Simulation summary

We ran DFT-PBEsol on the Hf-Nb-Pd-In compound HfNb3PdIn (space group P1) and found that its lowest optical phonon frequency at Γ (imaginary shown as negative) is 51.67 cm^-1.
We ran DFT-r2SCAN on sodium iron sulfide (NaFeS3) (space group R-3) (biaxially strained by +1% in the (0001) plane) and found that its E_strained − E_unstrained is 1.680 meV/atom and its average in-plane stress (tensile positive) is 1.383 GPa.
We ran DFT (LDA) on Fe2RuIrSr2Si4 (space group C222) (remark: doubtful: it includes the strain energy of another functional's geometry) and found that its formation energy from the elements is -0.62 eV/atom.
When HfSn4S6Se4 (space group P3m1) (+1.5% biaxial strain in the (0001) plane, other dimensions held) is calculated with r²SCAN+D3(BJ), the E_strained − E_unstrained is 5.276 meV/atom and the average in-plane stress (tensile positive) is 2.253 GPa.
When titanium indium nitride (Ti6In2N) (space group Fm-3m) is calculated with PET-OMAD-S (machine-learned potential) (remark: without LO-TO splitting), the highest Γ-point phonon frequency is 547 cm^-1.
When the Lu-Y-Ag compound LuY3Ag2 (space group P4/mmm) is calculated with DFT-r2SCAN, the calculated energy band gap is 0.00 eV.
We ran DFT-HSE06 on In4S4TeSe (space group C2/m) and found that its average volume per atom is 26.0 Å3/atom.
We ran DFT-PBEsol on MoTi2Ge2Si4 (space group C222) (remark: without LO-TO splitting) and found that its highest Γ-point phonon frequency is 406 cm^-1.
When copper zirconium sulfide (Cu4ZrS4) (space group I-42m) (biaxially strained by -1.6% in the (110) plane) is calculated with MACE-MPA-0 (machine-learned potential), the E_strained − E_unstrained is 4.225 meV/atom and the average in-plane stress (tensile positive) is -2.342 GPa.
When scandium nickel arsenide (Sc2NiAs) (space group Amm2) (biaxially strained by -3% in the (001) plane) is calculated with DFT (LDA), the D(E) averaged from about 0.2 eV below to about 0.2 eV above EF is 0.689 states/eV per atom, the Fermi velocity averaged over the Fermi surface is 2.597 10⁵ m/s, the E_strained − E_unstrained is 23.25 meV/atom and the average in-plane stress (tensile positive) is -7.834 GPa.
We ran DFT-HSE06 on FeCo3Al2 (space group P4/mmm) and found that its calculated energy band gap is 0.00 eV.
When the Zn-Al-Sn-Bi compound ZnAl2SnBi4 (space group I-42m) is calculated with r²SCAN+SOC, the formation energy from the elements is 0.05 eV/atom.
We ran DFT-PBEsol on ZnSn2 (space group C2/m) and found that its average volume per atom is 22.9 Å3/atom.
When the Sc-Ru-In compound Sc2RuIn (space group P4/mmm) is calculated with mBEEF (remark: doubtful), the Fermi velocity averaged over the Fermi surface is 5.665 10⁵ m/s.
We ran MACE-MPA-0 (machine-learned potential) on lithium sodium sulfate (space group I-4) (in the NaLiSeO4 lattice) (remark: without LO-TO splitting) and found that its highest Γ-point phonon frequency is 1017 cm^-1.
We ran DFT-HSE06 on Ba2CoIr3As4 (space group C222) and found that its formation energy from the elements is -0.75 eV/atom.
We ran optB86b-vdW on Ge3Si (space group P-6m2) (remark: doubtful: it includes the strain energy of another functional's geometry) and found that its formation energy from the elements is 0.03 eV/atom.
We ran GFN1-xTB (tight binding) on V4C3O (space group Cmmm) (remark: without LO-TO splitting) and found that its highest Γ-point phonon frequency is 512 cm^-1.
When GeSi7 (space group P3m1) is calculated with OFR2, the average volume per atom is 20.2 Å3/atom.
We ran DFT-PBEsol on magnesium lead tin sulfide (MgPb3SnS5) (space group R3m) (remark: without LO-TO splitting) and found that its highest Γ-point phonon frequency is 275 cm^-1.
We ran DFT-PBEsol on nickel palladium oxide (NiPdO2) (space group I4_122) and found that its average volume per atom is 10.9 Å3/atom.
When Y4Se5S (space group P-1) is calculated with DFT-PBEsol, the conduction-band effective mass is 0.42 m0.
When yttrium platinum arsenide (YPt5As) (space group P4/mmm) is calculated with HISS, the calculated energy band gap is 0.00 eV.
When WHfVO6 (space group P312) is calculated with PET-OMat-S (machine-learned potential) (remark: not the ground state), the lowest optical phonon frequency at Γ (imaginary shown as negative) is 105.8 cm^-1.
We ran DFT (LDA) on the Be-Sc compound Be5Sc (space group P6/mmm) and found that its D(E) averaged from about 0.2 eV below to about 0.2 eV above EF is 0.282 states/eV per atom.
We ran DFT (LDA) on scandium indium nitride (ScInN2) (space group P3m1) (uniaxial [1-100] strain of -4.5%) and found that its average volume per atom is 14.3 Å3/atom.
When InGa2AlAs4 (space group P-42m) is calculated with optB88-vdW, the formation energy from the elements is -0.35 eV/atom.
When ZrNi5 (space group Cmmm) is calculated with DFT-r2SCAN, the average volume per atom is 12.0 Å3/atom.
When palladium telluride (Pd8Te) (space group I4/mmm) is calculated with DFT-r2SCAN, the lowest optical phonon frequency at Γ (imaginary shown as negative) is 62.80 cm^-1.
When the Ti-Ru-Pt-Al compound TiRuPtAl (space group I-4m2) is calculated with DFT-r2SCAN, the average volume per atom is 14.4 Å3/atom.
When barium hexafluorotitanate (space group Fm-3m) is calculated with DFT-PBEsol, the calculated minimum vertical band gap is 5.037 eV.
We ran DFT-HSE06 on chalcopyrite copper indium telluride ((110) biaxial strain, ε∥ = -1.5%, ε⊥ = 0) and found that its lowest optical phonon frequency at Γ (imaginary shown as negative) is 49.03 cm^-1.